Task: estimate the r2SCAN+rVV10 result for GeSeTe in No. 1 (remark: without LO-TO splitting).
Answer: highest optical phonon frequency at Γ 293 1/cm

Task: estimate the r2SCAN+U+rVV10 result for Co(H$_2$PO$_4$)$_2$·2H$_2$O in No. 14 (remark: without LO-TO splitting).
Answer: highest optical phonon frequency at Γ 3371 1/cm

Q: What does r2SCAN+rVV10 give for GeSe$_4$Sr$_3$ in No. 31 (remark: without LO-TO splitting)?
A: The highest optical phonon frequency at Γ is 191 1/cm.

Task: estimate the DFT (r2SCAN) result for Na2CuP in Cmcm (remark: without LO-TO splitting).
Answer: highest optical phonon frequency at Γ 375 1/cm

Q: What does DFT (r2SCAN) give for LiNdSn in P63mc (remark: without LO-TO splitting)?
A: The highest optical phonon frequency at Γ is 403 1/cm.

Task: estimate the DFT (r2SCAN) result for CuPSiZr in No. 129 (remark: without LO-TO splitting).
Answer: highest optical phonon frequency at Γ 331 1/cm

Task: estimate the DFT (r2SCAN) result for Ca2MnAlSe5 in Cmc21 (remark: without LO-TO splitting).
Answer: highest optical phonon frequency at Γ 426 1/cm

Task: estimate the r2SCAN+U result for CrF$_6$Ti in No. 12 (remark: has imaginary modes; without LO-TO splitting).
Answer: highest optical phonon frequency at Γ 614 1/cm

Task: estimate the r2SCAN+rVV10 result for Cs$_2$S$_{10}$Sb$_2$Sn$_3$ in No. 14 (remark: without LO-TO splitting).
Answer: highest optical phonon frequency at Γ 366 1/cm

Q: What does r2SCAN+rVV10 give for InLaMnTe$_3$ in No. 63 (remark: has imaginary modes; without LO-TO splitting)?
A: The highest optical phonon frequency at Γ is 202 1/cm.

Task: estimate the DFT (r2SCAN) result for AsCdFMgO$_4$ in No. 15 (remark: has imaginary modes; without LO-TO splitting).
Answer: highest optical phonon frequency at Γ 862 1/cm

Task: estimate the DFT (r2SCAN) result for Cd$_2$Ge$_2$K$_2$O$_7$ in No. 162 (remark: has imaginary modes; without LO-TO splitting).
Answer: highest optical phonon frequency at Γ 885 1/cm

Q: What does r2SCAN+U give for O$_4$VZn$_2$ in No. 91 (remark: has imaginary modes; without LO-TO splitting)?
A: The highest optical phonon frequency at Γ is 707 1/cm.

Q: What does DFT (r2SCAN) give for Bi$_2$O$_2$Se$_3$Sr$_2$ in No. 12 (remark: without LO-TO splitting)?
A: The highest optical phonon frequency at Γ is 555 1/cm.

Task: estimate the DFT (r2SCAN) result for YAlIrO6 in P-31c (remark: without LO-TO splitting).
Answer: highest optical phonon frequency at Γ 757 1/cm

Task: estimate the DFT (r2SCAN) result for Ag$_2$F$_6$Y in No. 12 (remark: has imaginary modes; without LO-TO splitting).
Answer: highest optical phonon frequency at Γ 440 1/cm